compound  symmetry  theory  closest As–O contact distance [Å]  closest In–F contact distance [Å]  closest Na–F contact distance [Å]
NaIn(AsO4)F  #15  r2SCAN  1.69  2.11  2.20